Computed values

Si substituting for Ti at the coincidence interface of C54 TiSi2(001) with N-terminated TiN(111), one antisite atom per 1.38 nm², matched at 7:19 surface cells, rotated by 4.2°, TiN strained by -3.1% and -3.6%, with a the shortest axis and c the longest by DFT-PBEsol (remark: not checked against measurements; an idealized interface, with no sites tried inside the TiN) => min E_seg vs. substitutional solute in bulk TiSi2 (E_seg < 0: segregation favored) -1.72 eV